Calculated properties

MgCu<sub>2</sub>SnTe<sub>4</sub> [#121] by PET-OMat-S (machine-learned potential) => formation enthalpy -0.32 eV/atom
Ga<sub>3</sub>AlN<sub>3</sub>Sb [#156] by DFT-HSE06 => formation enthalpy -0.31 eV/atom
GaGe [#129] by DFT-HSE06 (remark: doubtful: it includes the strain energy of another functional's geometry) => formation enthalpy 0.27 eV/atom
W<sub>3</sub>MoRu<sub>2</sub> [#65] by BEEF-vdW => formation enthalpy 0.17 eV/atom
RhCu<sub>2</sub>Al<sub>4</sub> [#166] by DFT-PBEsol => formation enthalpy -0.44 eV/atom
TiW<sub>2</sub>Pt [#40] by DFT-r2SCAN => formation enthalpy -0.28 eV/atom
Ba2PtH4 [I4/mmm] by DFT-r2SCAN => formation enthalpy -0.70 eV/atom
Ti<sub>4</sub>WCo<sub>5</sub> [#123] by DFT-HSE06 (remark: doubtful: it includes the strain energy of another functional's geometry) => formation enthalpy -0.31 eV/atom
Ge<sub>5</sub>SSe<sub>2</sub>Te<sub>2</sub> [#107] by DFT-PBEsol => formation enthalpy -0.15 eV/atom
Ta<sub>2</sub>V<sub>3</sub>Mo [#166] by DFT (LDA) => formation enthalpy -0.13 eV/atom
AgCl$_6$Na$_2$Tl [R3, rhombohedral] by r2SCAN+SOC => formation enthalpy -1.32 eV/atom
Zr<sub>2</sub>N<sub>2</sub>O [#139] by DFT (LDA) (remark: doubtful: it includes the strain energy of another functional's geometry) => formation enthalpy -2.43 eV/atom